Calculated properties

Within DFT-r2SCAN, monoclinic (P21/c) Hf0.25Zr0.75O2 with Gd on 12.5% of the cation sites and compensating vacancies on 3.12% of the O sites (stress-free, one quasi-random Zr21Hf7Gd4O62 cell) (remark: not checked against measurements; the polar phase is strongly distorted; a more distorted form of the stress-free polar phase is lower) is found to have an energy difference from the polar Pca2_1 phase, E − E(Pca2_1) of -47.9 meV per formula unit.

monoclinic (P21/c) Hf0.5Zr0.5O2 with La on 3.12% of the cation sites, Gd on 3.12% of the cation sites and compensating vacancies on 1.56% of the O sites (stress-free, one quasi-random Hf15Zr15LaGdO63 cell) was studied in DFT-PBEsol (remark: not checked against measurements), where its energy difference from the polar Pca2_1 phase, E − E(Pca2_1) equals -35.8 meV per formula unit.

tetragonal (P42/nmc) ZrO2 with Ba on 3.12% of the cation sites and W on 3.12% of the cation sites (stress-free, one quasi-random Zr30BaWO64 cell) was studied in HSE06 on r2SCAN+rVV10 geometries (remark: the same calculation in r2SCAN+rVV10 missed its lab check), where its energy difference from the polar Pca2_1 phase, E − E(Pca2_1) equals 9.6 meV per formula unit.

Within r2SCAN+rVV10, lanthanum and gadolinium co-doped monoclinic Hf0.5Zr0.5O2 (P21/c) on 6.25% and 6.25% of cation sites respectively, with 3.12% of O sites vacant for charge compensation (unstressed, disorder represented by a single Hf14Zr14La2Gd2O62 quasirandom cell) (remark: not checked against measurements) is found to have an energy difference from the polar Pca2_1 phase, E − E(Pca2_1) of -5.4 meV per formula unit.

Within HSE06 on r2SCAN+rVV10 geometries, tetragonal (P42/nmc) HfO2 with Al on 6.25% of the cation sites and H on 3.12% of the anion sites (stress-free, one quasi-random Hf30Al2O62H2 cell) (remark: the same calculation in r2SCAN+rVV10 missed its lab check) is found to have an energy difference from the polar Pca2_1 phase, E − E(Pca2_1) of 39.1 meV per formula unit.

P21/c ZrO2 with 12.5% of the cations replaced by Tb, charge-balanced by O vacancies at 3.12% site concentration (unstressed, disorder represented by a single Zr28Tb4O62 quasirandom cell) was studied in r2SCAN+rVV10 (remark: not checked against measurements; a more distorted form of the stress-free polar phase is lower), where its energy difference from the polar Pca2_1 phase, E − E(Pca2_1) equals -26.4 meV per formula unit.

t-phase Hf0.5Zr0.5O2 (space group P42/nmc) with 6.25 cation% Al and 3.12 cation% W (unstressed, disorder represented by a single Zr15Hf14Al2WO64 quasirandom cell) was studied in DFT-PBEsol (remark: the same calculation in r2SCAN+rVV10 missed its lab check; the tetragonal cell is distorted, and is tetragonal only on average), where its energy difference from the polar Pca2_1 phase, E − E(Pca2_1) equals 8.1 meV per formula unit.

antipolar orthorhombic (Pbca) HfO2 with Sr on 3.12% of the cation sites, compensating vacancies on 1.56% of the O sites and uncompensated vacancies on 3.12% of the O sites (stress-free, one quasi-random Hf31SrO61 cell) was studied in DFT (LDA) (remark: not checked against measurements), where its energy difference from the polar Pca2_1 phase, E − E(Pca2_1) equals -12.7 meV per formula unit.

tetragonal (P42/nmc) ZrO2 with Y on 3.12% of the cation sites and Cl on 1.56% of the anion sites (stress-free, one quasi-random Zr31YO63Cl cell) was studied in DFT-r2SCAN (remark: the same calculation in r2SCAN+rVV10 missed its lab check), where its energy difference from the polar Pca2_1 phase, E − E(Pca2_1) equals 35.1 meV per formula unit.

scandium and molybdenum co-doped Hf0.5Zr0.5O2, monoclinic P21/c polymorph, 12.5% and 6.25% of cation sites respectively (unstressed, disorder represented by a single Hf13Zr13Sc4Mo2O64 quasirandom cell) was studied in r2SCAN+rVV10 (remark: not checked against measurements), where its energy difference from the polar Pca2_1 phase, E − E(Pca2_1) equals -41.1 meV per formula unit.

Within HSE06 on r2SCAN+rVV10 geometries, antipolar o-Hf0.5Zr0.5O2 (Pbca) with 6.25% of cation sites occupied by Mg and 6.25% by W (unstressed, disorder represented by a single Hf14Zr14Mg2W2O64 quasirandom cell) (remark: not checked against measurements) is found to have an energy difference from the polar Pca2_1 phase, E − E(Pca2_1) of -2.8 meV per formula unit.

Within r2SCAN+rVV10, antipolar orthorhombic ZrO2 (Pbca) with 3.12 cat.% Y, 3.12 cat.% Gd and charge-compensating oxygen vacancies (1.56% of O sites) (unstressed, disorder represented by a single Zr30YGdO63 quasirandom cell) (remark: not checked against measurements) is found to have an energy difference from the polar Pca2_1 phase, E − E(Pca2_1) of -8.8 meV per formula unit.

aluminum and tungsten co-doped Hf0.5Zr0.5O2, monoclinic P21/c polymorph, 12.5% and 6.25% of cation sites respectively (unstressed, disorder represented by a single Hf13Zr13Al4W2O64 quasirandom cell) was studied in r2SCAN+rVV10 (remark: not checked against measurements), where its energy difference from the polar Pca2_1 phase, E − E(Pca2_1) equals -53.9 meV per formula unit.

the tetragonal polymorph of HfO2 (P42/nmc) with 12.5% of its cations replaced by La, one cation plane normal to the polar phase's b axis being filled before the adjacent one is started, and 3.12% of its O sites left vacant to balance the charge (Hf28La4O62 supercell, zero stress) was studied in HSE06 on r2SCAN+rVV10 geometries (remark: the same calculation in r2SCAN+rVV10 missed its lab check; the tetragonal cell is distorted, and is tetragonal only on average), where its energy difference from the polar Pca2_1 phase, E − E(Pca2_1) equals -9.1 meV per formula unit.

Within r2SCAN+rVV10, the nonpolar orthorhombic Pbcn polymorph of HfO2 in which Al occupies 12.5% and Si occupies 6.25% of the metal sites while vacancies on 3.12% of the O sites maintain electroneutrality (unstressed, disorder represented by a single Hf26Al4Si2O62 quasirandom cell) (remark: not checked against measurements) is found to have an energy difference from the polar Pca2_1 phase, E − E(Pca2_1) of -25.4 meV per formula unit.

tetragonal (P42/nmc) Hf0.25Zr0.75O2 with Sr on 6.25% of the cation sites and compensating vacancies on 3.12% of the O sites (stress-free, one quasi-random Zr23Hf7Sr2O62 cell) was studied in DFT-r2SCAN (remark: the same calculation in r2SCAN+rVV10 missed its lab check; the tetragonal cell is distorted, and is tetragonal only on average; nearer to cubic than to tetragonal), where its energy difference from the polar Pca2_1 phase, E − E(Pca2_1) equals -23.9 meV per formula unit.

antipolar o-Hf0.5Zr0.5O2 (Pbca) with 3.12% of cation sites occupied by Ca and 6.25% by Ta (unstressed, disorder represented by a single Zr15Hf14Ta2CaO64 quasirandom cell) was studied in HSE06 on r2SCAN+rVV10 geometries (remark: not checked against measurements), where its energy difference from the polar Pca2_1 phase, E − E(Pca2_1) equals -11.1 meV per formula unit.

Within DFT-PBEsol, calcium and niobium co-doped ZrO2, monoclinic P21/c polymorph, 3.12% and 6.25% of cation sites respectively (unstressed, disorder represented by a single Zr29Nb2CaO64 quasirandom cell) (remark: not checked against measurements) is found to have an energy difference from the polar Pca2_1 phase, E − E(Pca2_1) of -49.4 meV per formula unit.

lanthanum and molybdenum co-doped ZrO2, monoclinic P21/c polymorph, 12.5% and 6.25% of cation sites respectively (unstressed, disorder represented by a single Zr26La4Mo2O64 quasirandom cell) was studied in DFT (LDA) (remark: not checked against measurements; the monoclinic phase is strongly distorted), where its energy difference from the polar Pca2_1 phase, E − E(Pca2_1) equals -12.1 meV per formula unit.

strontium and niobium co-doped ZrO2, monoclinic P21/c polymorph, 6.25% and 12.5% of cation sites respectively (unstressed, disorder represented by a single Zr26Nb4Sr2O64 quasirandom cell) was studied in DFT (LDA) (remark: not checked against measurements), where its energy difference from the polar Pca2_1 phase, E − E(Pca2_1) equals -48.4 meV per formula unit.

strontium and niobium co-doped HfO2, monoclinic P21/c polymorph, 3.12% and 6.25% of cation sites respectively (unstressed, disorder represented by a single Hf29Nb2SrO64 quasirandom cell) was studied in DFT-PBEsol (remark: not checked against measurements), where its energy difference from the polar Pca2_1 phase, E − E(Pca2_1) equals -53.9 meV per formula unit.

lanthanum and tungsten co-doped ZrO2, monoclinic P21/c polymorph, 12.5% and 6.25% of cation sites respectively (unstressed, disorder represented by a single Zr26La4W2O64 quasirandom cell) was studied in DFT (LDA) (remark: not checked against measurements; the monoclinic phase is strongly distorted), where its energy difference from the polar Pca2_1 phase, E − E(Pca2_1) equals -18.4 meV per formula unit.

monoclinic (P21/c) HfO2 with Al on 3.12% of the cation sites and V on 3.12% of the cation sites (stress-free, one quasi-random Hf30AlVO64 cell) was studied in DFT (LDA) (remark: not checked against measurements), where its energy difference from the polar Pca2_1 phase, E − E(Pca2_1) equals -53.7 meV per formula unit.

antipolar orthorhombic Hf0.5Zr0.5O2 (Pbca) with 6.25% of the cations replaced by Sc and 3.12% of the anions by H (unstressed, disorder represented by a single Hf15Zr15Sc2O62H2 quasirandom cell) was studied in HSE06 on r2SCAN+rVV10 geometries (remark: not checked against measurements), where its energy difference from the polar Pca2_1 phase, E − E(Pca2_1) equals -6.8 meV per formula unit.

antipolar o-HfO2 (Pbca) with 3.12% of cation sites occupied by Mg and 6.25% by Nb (unstressed, disorder represented by a single Hf29Nb2MgO64 quasirandom cell) was studied in DFT-r2SCAN (remark: not checked against measurements), where its energy difference from the polar Pca2_1 phase, E − E(Pca2_1) equals -14.5 meV per formula unit.